At the PBEsol level, Zr₂HfCr₂S₈ (space group C2/m) shows an avg. NN distance at the Cr site (5 neighbors) of 2.374 Å.